According to DFT-r2SCAN, the (011) surface of LaCu2O4 in C2/m has an E_vac − E_VBM of 4.77 eV.
According to DFT-r2SCAN, the (010) KNbB2O6 surface in Pmn21, #31 has an E_vac − E_VBM of 6.85 eV.
At the DFT-PBEsol level, the (100) surface of Ba2TiO4 in Fmm2 shows an E_vac − E_VBM of 3.39 eV.
According to r²SCAN+U, the (10-14) NiPd(BO3)2 surface in R-3, #148 has an E_vac − E_VBM of 7.21 eV.
At the DFT-r2SCAN level, the (100) surface of LiAlSiTe4 in I-4 shows an E_vac − E_VBM of 5.44 eV.
At the r²SCAN+rVV10 level, the (100) ordered In0.5Al0.5N surface in Pna21, #33 shows an E_vac − E_VBM of 5.43 eV.
At the r²SCAN+rVV10 level, the (010) AlGe8Sb surface in Pmn21, #31 shows an E_vac − E_VBM of 4.42 eV.
At the DFT-r2SCAN level, the (0001) Pd3GeO8 surface in R-3m, #166 shows an E_vac − E_VBM of 6.97 eV.